Simulation summary

- bare Ru(0001), HfI4 adsorbed on a full inhibitor layer of butanal (bound by butanal → C4H7O* + ½ H2; 3.8 per nm²), less one molecule per cell,, 1.57 nm² cell: transition-state theory on r2SCAN+rVV10 (remark: not checked against measurements; with estimated vibrations) Arrhenius parameter Ea of molecular desorption at 250 °C 2.51 eV, log₁₀ of the Arrhenius prefactor for desorption of the intact molecule, in s⁻¹, at 250 °C 18.5, log10 of the rate coefficient for molecular desorption in s⁻¹ at 150 °C -11.4, log10 of the rate coefficient for molecular desorption in s⁻¹ at 250 °C -5.6, log10 of the rate coefficient for molecular desorption in s⁻¹ at 350 °C -1.8